First-principles data

r2SCAN+U predicts that Y3MoO6 (space group R-3, no. 148) has a mean Bader basin volume (Y) of 12.9 Å³, a mean Bader basin volume (Mo) of 13.0 Å³ and a mean Bader basin volume (O) of 15.1 Å³. DFT-r2SCAN predicts that KLiCd3O4 (space group Cm, no. 8) has a mean Bader basin volume (K) of 18.4 Å³, a mean Bader basin volume (Li) of 3.0 Å³, a mean Bader basin volume (Cd) of 17.7 Å³ and a mean Bader basin volume (O) of 15.2 Å³. r2SCAN+rVV10 gives K4Sr2SiP4 (space group Cc) a mean Bader basin volume (K) of 23.0 Å³, a mean Bader basin volume (Sr) of 20.9 Å³, a mean Bader basin volume (Si) of 10.4 Å³ and a mean Bader basin volume (P) of 40.9 Å³. r2SCAN+rVV10 gives C7H8O2S2 (space group P21/c, no. 14) a mean Bader basin volume (C) of 9.5 Å³, a mean Bader basin volume (H) of 6.1 Å³, a mean Bader basin volume (O) of 16.8 Å³ and a mean Bader basin volume (S) of 18.1 Å³. DFT-r2SCAN predicts that Zr6CO2N3 (space group C2/m, no. 12) has a mean Bader basin volume (Zr) of 12.0 Å³, a mean Bader basin volume (C) of 14.2 Å³, a mean Bader basin volume (O) of 12.0 Å³ and a mean Bader basin volume (N) of 12.4 Å³. r2SCAN+rVV10 gives ZnGa3Sb4 (space group I-42m, no. 121) a mean Bader basin volume (Zn) of 18.7 Å³, a mean Bader basin volume (Ga) of 20.8 Å³ and a mean Bader basin volume (Sb) of 35.8 Å³. r2SCAN+rVV10 gives ordered K2Sn0.5Si0.5S3 (space group P1, no. 1) a mean Bader basin volume (K) of 21.9 Å³, a mean Bader basin volume (Sn) of 18.8 Å³, a mean Bader basin volume (Si) of 6.0 Å³ and a mean Bader basin volume (S) of 37.2 Å³. DFT-r2SCAN predicts that CaNiAs2 (space group I4/mmm) has a mean Bader basin volume (Ca) of 13.4 Å³, a mean Bader basin volume (Ni) of 13.0 Å³ and a mean Bader basin volume (As) of 25.1 Å³. DFT-r2SCAN predicts that PdAuGe2 (space group P-3m1) has a mean Bader basin volume (Pd) of 17.7 Å³, a mean Bader basin volume (Au) of 21.4 Å³ and a mean Bader basin volume (Ge) of 16.5 Å³. r2SCAN+U gives BaNdFe2O5 (space group P4/mmm, no. 123) a mean Bader basin volume (Ba) of 21.9 Å³, a mean Bader basin volume (Nd) of 15.5 Å³, a mean Bader basin volume (Fe) of 9.5 Å³ and a mean Bader basin volume (O) of 12.7 Å³. DFT-r2SCAN gives Ba3B6O11(OH)2 (space group Pc, no. 7) a mean Bader basin volume (Ba) of 24.5 Å³, a mean Bader basin volume (H) of 1.6 Å³, a mean Bader basin volume (B) of 1.3 Å³ and a mean Bader basin volume (O) of 14.8 Å³. DFT-r2SCAN gives ordered YRh2Ga1.5Al0.5 (space group P-4m2, no. 115) a mean Bader basin volume (Y) of 15.6 Å³, a mean Bader basin volume (Rh) of 23.3 Å³, a mean Bader basin volume (Ga) of 14.8 Å³ and a mean Bader basin volume (Al) of 8.3 Å³. DFT-r2SCAN predicts that Ca4Cu4Si3 (space group Cmcm) has a mean Bader basin volume (Ca) of 14.7 Å³, a mean Bader basin volume (Cu) of 18.7 Å³ and a mean Bader basin volume (Si) of 27.6 Å³. DFT-r2SCAN predicts that Mg3Zn4Al2 (space group C2/m, no. 12) has a mean Bader basin volume (Mg) of 6.4 Å³, a mean Bader basin volume (Zn) of 24.3 Å³ and a mean Bader basin volume (Al) of 19.6 Å³. DFT-r2SCAN predicts that V11W2 (space group R-3m, no. 166) has a mean Bader basin volume (V) of 12.8 Å³ and a mean Bader basin volume (W) of 20.1 Å³. DFT-r2SCAN predicts that HoCo4B (space group P6/mmm, no. 191) has a mean Bader basin volume (Ho) of 14.6 Å³, a mean Bader basin volume (Co) of 12.5 Å³ and a mean Bader basin volume (B) of 8.2 Å³.